Calculated properties

zinc blende Si$_{0.5}$Ge$_{0.5}$, Re at the Si position, chemically ordered alloy, total spin moment of 1 μ_B in the 0 charge state and 0 μ_B in the -1 charge state by DFT (r2SCAN) (remark: such barriers missed their lab check, and real ones can be far lower) → classical barrier for electron capture at charge state 0 (configuration-coordinate diagram) 1.32 eV, electron capture barrier from Marcus theory (initial charge state 0) 1.49 eV, non-radiative hole-capture barrier by Marcus theory, starting from charge state -1 0.24 eV
a-In–Ga–Zn–O with cation ratio In:Ga:Zn = 5:1:6, Zn atom (bonded to 4 O; 3.75 Å from the defect) at an O vacancy (charge +2; the missing O was bonded to 1 In and 3 Zn; nearest metals Zn at 1.8 Å, Zn at 2.4 Å, Zn at 2.5 Å, Zn at 2.9 Å and In at 3.2 Å) by HSE06 on r2SCAN geometries (remark: such values missed their lab check; a learned potential made the glass) → ⁶⁷Zn quadrupolar coupling constant C_Q 13.6 MHz
2H-molybdenum ditelluride (P6$_3$/mmc, #194), Si at the Mo position by DD-RSH-CAM → PL FWHM (300 K, hole capture, initial charge -1) 0.17 eV
Cu (copper) (Fm$\bar{3}$m, #225), adsorbed atomic S on the (100) surface, (9 $\bar{1}$ 1) vicinal without reconstruction, 11.4 Å wide terraces separated by steps running along [011], S–S spacing 7.6 Å parallel to the steps by r2SCAN+rVV10 on rescaled PBEsol geometries (remark: not checked against measurements; the binding is too near zero to tell its sign) → step binding energy (most stable step site vs. most stable terrace site, positive if the step is favored) 0.00 eV, change in step energy per unit length on moving S from the terrace to the step 0 meV/Å, base-10 logarithm of the occupation of the most favourable step site relative to the most favourable terrace site (dilute Boltzmann approximation, 25 °C) 0.0, base-10 logarithm of the occupation of the most favourable step site relative to the most favourable terrace site (dilute Boltzmann approximation, 200 °C) 0.0, base-10 logarithm of the occupation of the most favourable step site relative to the most favourable terrace site (dilute Boltzmann approximation, 400 °C) 0.0